{"formula": "Cd4SnS5", "sg": "I4/mmm", "case": "V_Cd[0] defect (site 2 of 2), 50 atoms/cell", "xc": "GGA-PBEsol", "mean density of states in a window of roughly ±0.4 eV centred on E_F [states/eV per atom]": 0.137}
{"formula": "CsY2TlSe4 (11-20)", "sg": "P-6m2", "case": "slab thickness = 6.2 Å", "xc": "HSEsol", "valence band maximum below the vacuum level [eV]": 4.53}
{"formula": "Y2PtZn3", "sg": "Pmm2", "case": "neutral Zn vacancy (next to 2 Pt and 1 Zn), 24-atom cell, from the pure elements", "xc": "r2SCAN meta-GGA", "E_form [eV]": 1.31}
{"formula": "SrHOBr (11-20)", "sg": "P63mc", "case": "slab thickness = 6.2 Å", "xc": "GGA-PBEsol", "valence band maximum below the vacuum level [eV]": 5.85}
{"formula": "La2Co2GeSi", "sg": "P4mm", "xc": "GGA-PBEsol", "polycrystalline shear wave velocity [km/s]": 2.152, "Debye temperature derived from elastic moduli [K]": 265.5}
{"formula": "CsKCd2Sb2", "sg": "P-3m1", "xc": "DD-r2SCANH", "calculated largest E_g near the Fermi energy [eV]": 0.849, "calculated energy separation between the highest filled and lowest empty states [eV]": 0.849}
{"formula": "NpFe2Ge2", "sg": "I4/mmm", "xc": "GGA-PBEsol", "remark": "doubtful", "calculated energy band gap [eV]": 0.00}
{"formula": "YZr2N3 (001)", "sg": "I4/mmm", "case": "slab thickness = 20.9 Å", "xc": "HSE06 hybrid DFT", "calculated energy band gap [eV]": 0.00}
{"formula": "SrZnOTe", "sg": "Cmc21", "case": "(100) surface, 4.2 Å film", "xc": "GGA-PBEsol", "valence band maximum below the vacuum level [eV]": 5.17}
{"formula": "tetragonal SrHfO3", "sg": "I4/mcm", "case": "Ti substituting for Sr, 1 in 8", "xc": "GGA-PBEsol", "net spin magnetisation per cell [Bohr magnetons]": 2.001, "largest local magnetic moment (spin contribution) [Bohr magnetons]": 1.542}
{"formula": "MnFeCo20Ni2", "sg": "Amm2", "xc": "r2SCAN meta-GGA", "remark": "doubtful: the result may owe much to the strain of another method's geometry", "total magnetic moment per atom [μB per atom]": 1.75}
{"formula": "Nb8CN3", "sg": "P-3m1", "case": "V_N[0] defect (site 1 of 2), 48 atoms/cell", "xc": "GGA-PBEsol", "mean density of states in a window of roughly ±0.4 eV centred on E_F [states/eV per atom]": 0.512}
{"formula": "U2Pd2Sn (100)", "sg": "P4/mbm", "case": "slab thickness = 7.4 Å", "xc": "GGA-PBEsol", "work function Φ [eV]": 3.32}
{"formula": "YAlO2S", "sg": "P4mm", "case": "V_O[0] defect, 40 atoms/cell", "xc": "sX-LDA", "calculated energy separation between the highest filled and lowest empty states [eV]": 1.994}
{"formula": "TiNi5", "sg": "F-43m", "xc": "r2SCAN meta-GGA", "atomic volume [Å³/atom]": 11.4}
{"formula": "Zr2Zn3", "sg": "Fdd2", "xc": "HSE06 hybrid DFT", "remark": "doubtful: it includes the strain energy of another functional's geometry", "E_f [eV/atom]": -0.23}
{"formula": "Co4PtAl5 (110)", "sg": "P4/mmm", "case": "slab thickness = 5.9 Å", "xc": "GGA-PBEsol", "total magnetic moment per atom [μB per atom]": 0.17}
{"formula": "dilanthanum triselenide (110)", "sg": "P21/m", "case": "slab thickness = 11.3 Å", "xc": "HSE06 hybrid DFT", "valence band maximum below the vacuum level [eV]": 6.03}
{"formula": "Sc2Mn2Ga2C", "sg": "C2/m", "xc": "GGA-PBEsol", "atomic volume [Å³/atom]": 14.1}
{"formula": "BaPt2CuGa4", "sg": "R-3m", "xc": "GGA-PBEsol", "atomic volume [Å³/atom]": 18.8}
{"formula": "RuPt (11-20)", "sg": "P-6m2", "case": "slab thickness = 6.9 Å", "xc": "GGA-PBEsol", "surface formation energy [J m⁻²]": 2.73}
{"formula": "FeIr7", "sg": "I4/mmm", "xc": "HSE06 hybrid DFT", "mean density of states in a window of roughly ±0.4 eV centred on E_F [states/eV per atom]": 0.578, "largest local magnetic moment (spin contribution) [Bohr magnetons]": 3.732}
{"formula": "TiV2Mo", "case": "(110) slab, thickness ~9 Å, Hf replacing the outermost Ti atoms", "xc": "HISS", "work function Φ [eV]": 4.52}
{"formula": "Sc3Pt2Sn3", "sg": "P-62m", "case": "(10-10) surface, 19.3 Å film", "xc": "HSE06 hybrid DFT", "mean density of states in a window of roughly ±0.2 eV centred on E_F [states/eV per atom]": 0.379}
{"formula": "Sr2RhCuO6", "case": "(100) film, about 10 Å thick, with S for the outermost O", "xc": "HSE06 hybrid DFT", "total magnetic moment per atom [μB per atom]": 0.20}
{"formula": "Nb3Sb", "sg": "Pm-3n", "case": "neutral Nb vacancy, 32-atom cell, Nb-rich", "xc": "r2SCAN meta-GGA", "E_form [eV]": 2.57}
{"formula": "Ta3W", "sg": "P4/mmm", "xc": "r2SCAN+D3(BJ)-ATM+SOC", "atomic volume [Å³/atom]": 17.3}
{"formula": "TiPdNiGa (110)", "sg": "F-43m", "case": "slab thickness = 4.2 Å", "xc": "MVS", "work function Φ [eV]": 4.29}
{"formula": "Zr3Ti3SiAs2", "sg": "P-62m", "xc": "MACE-MPA-0 (machine-learned potential)", "lowest optical-branch frequency at the BZ center (negative for an imaginary mode) [cm^-1]": 122.5}
{"formula": "KAgC2", "sg": "P4/mmm", "xc": "TASK", "calculated direct gap E_g,dir [eV]": 3.714}
{"formula": "Sn4PtS8Se2", "sg": "P3m1", "xc": "DFT-LDA", "calculated energy separation between the highest filled and lowest empty states [eV]": 0.163}
{"formula": "Ba3CaSe4", "sg": "Cmmm", "xc": "HSE06 hybrid DFT", "calculated largest E_g near the Fermi energy [eV]": 2.762, "calculated energy separation between the highest filled and lowest empty states [eV]": 2.762}